According to PBE+D3(BJ), β-GaS (-0.75% [1-100] uniaxial strain) has an energy relative to the unstrained cell of 0.462 meV/atom and a uniaxial stress, positive in tension of -0.782 GPa.
At the PET-OMat-S (machine-learned potential) level, orthorhombic N6Nb2Ti3V (No. 38) ((001)-plane biaxial strain: +3%) shows an energy relative to the unstrained cell of 30.66 meV/atom and a mean in-plane stress, positive in tension of 15.59 GPa.
At the MACE-MPA-0 (machine-learned potential) level, rhombohedral ordered LiTa0.5Nb0.5O3 (No. 148) (+2.4% [0001] uniaxial strain) shows an energy relative to the unstrained cell of 3.884 meV/atom and a uniaxial stress, positive in tension of 4.767 GPa.
At the MEAM (force field) level, NTi ((001)-plane biaxial strain: -1.5%) shows an energy relative to the unstrained cell of 9.887 meV/atom and a mean in-plane stress, positive in tension of -11.49 GPa.
According to MACE-MPA-0 (machine-learned potential), IrPtO4 (Pmmm) (-0.5% biaxial strain in the (001) plane) has an energy relative to the unstrained cell of 0.899 meV/atom and a mean in-plane stress, positive in tension of -2.602 GPa.
According to SevenNet-l3i5 (machine-learned potential), tetragonal Cl4CrCs2 (No. 139) ((001)-plane biaxial strain: -1%) has an energy relative to the unstrained cell of 0.668 meV/atom and a mean in-plane stress, positive in tension of -0.330 GPa.
At the MACE-MPA-0 (machine-learned potential) level, a free-standing 2D crystal of AsSSbTe2 (in-plane strain: -1%, biaxial) shows an energy relative to the unstrained cell of 1.484 meV/atom and a mean in-plane stress, positive in tension of -0.830 N/m.
At the SevenNet-l3i5 (machine-learned potential) level, rhombohedral BiFeO3 (No. 161) ((0001)-plane biaxial strain: +0.5%) shows an energy relative to the unstrained cell of 0.514 meV/atom and a mean in-plane stress, positive in tension of 1.289 GPa.
At the DFT (PBE) level, trigonal ordered CuAl0.25Ga0.75O2 (No. 164) ((0001)-plane biaxial strain: -2.4%) shows an energy relative to the unstrained cell of 12.25 meV/atom and a mean in-plane stress, positive in tension of -7.424 GPa.
At the PET-OMat-S (machine-learned potential) level, monoclinic Cd5MgS3Te3 (No. 6) ((001)-plane biaxial strain: +1.2%) shows an energy relative to the unstrained cell of 2.157 meV/atom and a mean in-plane stress, positive in tension of 0.916 GPa.
According to SevenNet-l3i5 (machine-learned potential), tetragonal InN4Sc2Y (No. 119) ((001)-plane biaxial strain: +2.25%) has an energy relative to the unstrained cell of 11.70 meV/atom and a mean in-plane stress, positive in tension of 6.233 GPa.
At the DFT (PBE) level, Ga6P5As (P3m1) (+2% biaxial strain in the (0001) plane) shows an energy relative to the unstrained cell of 9.034 meV/atom and a mean in-plane stress, positive in tension of 3.283 GPa.
According to DFT (PBEsol), orthorhombic O5Y2Zr (No. 62) (+1% [001] uniaxial strain) has an energy relative to the unstrained cell of 0.586 meV/atom and a uniaxial stress, positive in tension of 1.533 GPa.
At the PET-OMAD-S (machine-learned potential) level, bcc Rb (+2% [001] uniaxial strain) shows an energy relative to the unstrained cell of 0.430 meV/atom and a uniaxial stress, positive in tension of 0.158 GPa.
At the DFT (PBE) level, HfZrO4 (Pc) (-0.75% biaxial strain in the (100) plane) shows an energy relative to the unstrained cell of 1.816 meV/atom and a mean in-plane stress, positive in tension of -3.010 GPa.
At the PET-OMat-S (machine-learned potential) level, trigonal Al3Ga2InN6 (No. 156) (-3% [0001] uniaxial strain) shows an energy relative to the unstrained cell of 10.06 meV/atom and a uniaxial stress, positive in tension of -8.791 GPa.